Relaxed structures from a DFT study of the aqueous cleavage of the Al-N bond of Al(NH2)2(NH3)-NHAl(NH2)2(NH3) (a cluster model of AlN) by H2O2 (keeping its O-O bond); 3 further explicit waters

They can include metastable forms and fragments. Learned potentials proposed many of the starting structures.

The reactants' complex (2 Al, 23 H, 7 N and 5 O atoms, singlet), relaxed in B3LYP-D4 in a continuum of water:
37
pbc="F F F"
N -1.361 2.319 -1.307
Al 0.258 1.113 -1.851
N 1.391 2.224 -0.889
N 1.817 -0.143 -2.321
N -0.651 -0.325 -0.922
Al -0.573 -0.399 1.109
N -0.592 -0.739 3.194
N -2.388 -1.49 1.06
N 0.357 -2.252 0.961
O 2.847 -1.783 -0.269
O 3.282 -0.9 0.836
O -0.088 1.274 -3.61
O -1.631 1.123 1.313
O 1.059 0.433 1.319
H -2.216 2.149 -1.844
H -1.572 2.071 -0.321
H 2.4 2.206 -1.028
H 1.131 3.177 -0.639
H 2.601 0.376 -2.726
H 2.208 -0.712 -1.526
H 2.438 -0.392 1.051
H -1.642 -0.282 -1.175
H -0.942 -1.645 3.515
H 0.356 -0.648 3.568
H -3.169 -0.84 0.932
H -2.6 -2.019 1.91
H 1.535 -0.815 -3.039
H 0.595 -2.674 1.862
H -0.187 -2.96 0.463
H -1.155 -0.029 3.669
H -1.184 3.325 -1.353
H -2.446 -2.163 0.291
H -0.817 1.859 -3.849
H -1.176 1.802 1.827
H 1.266 -2.154 0.443
H 1.196 1.138 0.64
H -0.344 -1.226 -1.296

The products' complex (2 Al, 23 H, 7 N and 5 O atoms, singlet), relaxed in B3LYP-D4 in a continuum of water:
37
pbc="F F F"
N -1.349 -1.924 -0.075
Al 0.689 -2.232 -0.258
N 0.448 -4.01 -0.663
N 2.786 -2.485 -0.488
N 0.913 -1.587 1.509
Al -0.99 2.313 -0.046
N -1.382 1.09 -1.693
N -0.475 3.306 1.708
N 0.967 1.618 -0.078
O -1.456 0.766 1
O -0.622 0.504 2.171
O 0.712 -0.955 -1.544
O -0.41 3.716 -1.113
O -2.741 2.934 -0.013
H -1.863 -2.048 -0.951
H -1.784 -2.552 0.605
H 1.184 -4.686 -0.86
H -0.452 -4.483 -0.711
H 3.058 -2.791 -1.427
H 3.151 -3.189 0.16
H -0.006 -0.269 1.869
H 1.874 -1.435 1.821
H -1.398 1.628 -2.561
H -2.299 0.645 -1.614
H 0.397 3.837 1.66
H -0.366 2.606 2.449
H 3.311 -1.626 -0.303
H 1.336 1.44 0.858
H 1.026 0.72 -0.584
H -0.689 0.332 -1.808
H -1.52 -0.955 0.256
H -1.202 3.96 2.003
H 1.496 -0.909 -2.104
H -1.14 4.289 -1.38
H 1.608 2.27 -0.534
H -3.315 2.379 0.531
H 0.503 -2.216 2.206

An intermediate (2 Al, 23 H, 7 N and 5 O atoms, singlet), relaxed in B3LYP-D4 in a continuum of water:
37
pbc="F F F"
N 0.661 -1.817 -2.26
Al -1.035 -1.434 -1.096
N -1.422 -0.01 -2.257
N -2.666 -1.01 0.126
N 0.164 -1.129 0.38
Al 1.286 0.567 0.529
N 2.225 2.438 0.799
N 1.076 0.44 2.584
N -0.484 1.62 0.56
O 0.725 1.636 -2.087
O 1.598 0.741 -1.33
O -1.687 -3.091 -1.318
O -1.769 0.12 2.587
O 2.891 -0.337 0.661
H 0.493 -1.931 -3.262
H 1.221 -2.619 -1.962
H -1.309 -0.206 -3.254
H -2.324 0.459 -2.164
H -3.157 -1.88 0.345
H -3.363 -0.405 -0.317
H -2.441 0.405 3.222
H -0.35 -1.236 1.258
H 2.078 3.032 -0.021
H 3.236 2.313 0.885
H 1.56 -0.385 2.946
H 1.435 1.234 3.12
H -2.424 -0.57 1.046
H -0.395 2.615 0.772
H -0.984 1.569 -0.33
H 1.933 2.99 1.61
H 1.235 -0.966 -2.123
H 0.066 0.337 2.822
H -1.169 -3.675 -1.886
H -0.125 1.077 -2.173
H -1.1 1.206 1.294
H 3.458 -0.225 -0.112
H 0.864 -1.874 0.403

An intermediate (2 Al, 23 H, 7 N and 5 O atoms, singlet), relaxed in B3LYP-D4 in a continuum of water:
37
pbc="F F F"
N 2.148 -0.826 -1.896
Al 1.124 -1.899 -0.457
N -0.026 -2.552 -1.793
N -0.209 -2.697 0.933
N 0.945 -0.233 0.49
Al -0.638 0.967 -0.011
N 0.617 2.646 0.213
N -1.147 1.067 1.883
N -2.185 2.384 -0.437
O -2.153 -0.95 -1.564
O -1.895 -0.473 -0.198
O 2.558 -2.857 0.014
O 0.71 2.285 3.26
O -0.155 1.001 -1.81
H 2.366 -1.323 -2.763
H 3.02 -0.397 -1.575
H 0.306 -2.546 -2.758
H -0.437 -3.474 -1.637
H 0.065 -2.611 1.915
H -0.484 -3.671 0.786
H 0.271 2.92 3.844
H 0.894 -0.391 1.499
H 0.197 3.529 -0.085
H 1.476 2.547 -0.333
H -1.239 0.135 2.295
H -0.078 1.795 2.736
H -1.045 -2.108 0.791
H -2.02 2.895 -1.307
H -3.073 1.892 -0.554
H 0.892 2.77 1.194
H 1.486 -0.06 -2.116
H -2.051 1.51 2.059
H 2.427 -3.514 0.709
H -1.359 -1.585 -1.714
H -2.34 3.087 0.291
H -0.771 0.42 -2.28
H 1.801 0.315 0.376

An intermediate (2 Al, 23 H, 7 N and 5 O atoms, singlet), relaxed in B3LYP-D4 in a continuum of water:
37
pbc="F F F"
N 0.959 1.527 -3.41
Al 0.668 1.152 -1.347
N -1.378 1.652 -1.583
N -0.004 -0.695 -1.984
N 0.238 0.89 0.587
Al -0.168 -0.765 1.665
N -0.495 -2.634 2.65
N 1.364 -1.765 0.673
N -1.766 0.025 2.479
O -2.519 -0.657 0.136
O -1.335 -1.517 0.279
O 2.355 0.363 -1.21
O 1.172 2.935 -1.143
O 1.095 -0.369 2.996
H 1.587 2.327 -3.522
H 0.117 1.75 -3.947
H -1.585 2.572 -1.187
H -1.747 1.662 -2.537
H 0.764 -1.321 -2.233
H -0.531 -1.134 -1.196
H 1.09 3.25 -0.234
H -0.483 1.57 0.841
H -0.791 -3.376 2.011
H -1.226 -2.562 3.362
H 1.071 -2.562 0.103
H 1.845 -1.102 0.04
H -0.628 -0.673 -2.793
H -1.705 1.008 2.749
H -2.476 -0.236 1.096
H 0.34 -2.971 3.135
H 1.405 0.742 -3.89
H 2.066 -2.118 1.326
H 2.992 0.946 -0.778
H -1.936 0.965 -1.054
H -2.193 -0.458 3.271
H 0.769 0.324 3.585
H 1.068 1.252 1.064

An intermediate (2 Al, 23 H, 7 N and 5 O atoms, singlet), relaxed in B3LYP-D4 in a continuum of water:
37
pbc="F F F"
N 0.944 1.518 -3.398
Al 0.666 1.147 -1.335
N -1.365 1.59 -1.532
N 0.027 -0.72 -1.963
N 0.265 0.885 0.621
Al -0.19 -0.797 1.596
N -0.518 -2.64 2.58
N 1.379 -1.77 0.645
N -1.862 0.037 2.458
O -2.505 -0.565 -0.08
O -1.369 -1.464 0.27
O 2.367 0.377 -1.197
O 1.169 2.932 -1.126
O 0.906 -0.412 3.06
H 1.473 2.383 -3.528
H 0.087 1.62 -3.948
H -1.609 2.486 -1.104
H -1.748 1.615 -2.479
H 0.8 -1.343 -2.206
H -0.507 -1.154 -1.171
H 1.09 3.247 -0.217
H -0.428 1.594 0.878
H -0.704 -3.4 1.922
H -1.322 -2.614 3.213
H 1.109 -2.569 0.067
H 1.868 -1.1 0.026
H -0.593 -0.704 -2.774
H -1.77 0.997 2.795
H -2.469 0.026 1.607
H 0.282 -2.926 3.15
H 1.487 0.777 -3.85
H 2.069 -2.117 1.315
H 2.994 0.969 -0.763
H -1.873 0.834 -1.004
H -2.32 -0.497 3.199
H 1.051 0.533 3.193
H 1.117 1.222 1.078

A reactant or product on its own (1 Al, 8 H, 3 N and 2 O atoms, singlet), relaxed in B3LYP-D4 in a continuum of water:
14
pbc="F F F"
N -1.443 -1.515 0.446
Al -0.367 -0.105 0.125
N -0.983 1.088 -1.081
N 1.382 -0.625 -0.631
O 0.132 0.453 1.774
O 1.212 1.423 1.598
H -1.378 -2.138 1.248
H -2.176 -1.84 -0.18
H -1.925 1.475 -1.061
H -0.388 1.698 -1.639
H 1.977 0.185 -0.839
H 1.283 -1.147 -1.508
H 1.92 -1.222 0.006
H 0.757 2.27 1.744
